{"compound": "cubic Ca2Sr", "space_group": "Fd-3m, cubic", "method": "DFT-r2SCAN", "magnetization M [μB/atom]": 0.00}
{"compound": "cubic GaSn7", "space_group": "P-43m, cubic", "method": "DFT-r2SCAN", "magnetization M [μB/atom]": 0.00}
{"compound": "AgMgF5", "space_group": "C2/c", "method": "r2SCANh", "magnetization M [μB/atom]": 0.00}
{"compound": "monoclinic ordered Ga0.2Al0.8P", "space_group": "Cm, monoclinic", "method": "DFT-HSE06", "magnetization M [μB/atom]": 0.00}
{"compound": "hexagonal GeOsSc", "space_group": "P-62m, hexagonal", "method": "DFT-PBEsol", "magnetization M [μB/atom]": 0.00}
{"compound": "monoclinic Ga2Li5Mg5", "space_group": "C2/m, monoclinic", "method": "DFT-r2SCAN", "magnetization M [μB/atom]": 0.00}
{"compound": "trigonal lead(IV) sulfide", "space_group": "P-3m1, trigonal", "method": "DFT-r2SCAN", "magnetization M [μB/atom]": 0.00}
{"compound": "trigonal Mg14N9O12Ti7", "space_group": "P-3m1, trigonal", "method": "DFT-PBEsol", "magnetization M [μB/atom]": 0.00}
{"compound": "monoclinic Be5Si3Ti4", "space_group": "P2/m, monoclinic", "method": "DFT-r2SCAN", "magnetization M [μB/atom]": 0.00}
{"compound": "tetragonal Tc4TiV", "space_group": "P4/mmm, tetragonal", "method": "DFT-PBEsol", "magnetization M [μB/atom]": 0.00}
{"compound": "monoclinic Ca2CrO6V", "space_group": "P2_1/c, monoclinic", "method": "r2SCAN+U", "magnetization M [μB/atom]": 0.00}
{"compound": "Mg3Pd5Cu", "space_group": "I4mm", "method": "DFT-r2SCAN", "magnetization M [μB/atom]": 0.00}
{"compound": "rhombohedral CdCs4Ga12P4Sb6", "space_group": "R-3, rhombohedral", "method": "DFT-r2SCAN", "magnetization M [μB/atom]": 0.00}
{"compound": "trigonal Ba5C24F8", "space_group": "P3, trigonal", "method": "DFT-r2SCAN", "magnetization M [μB/atom]": 0.00}
{"compound": "rhombohedral La2MgO6Si", "space_group": "R-3, rhombohedral", "method": "DFT-r2SCAN", "magnetization M [μB/atom]": 0.00}
{"compound": "triclinic Hg2O5Re", "space_group": "P-1, triclinic", "method": "DFT-r2SCAN", "magnetization M [μB/atom]": 0.00}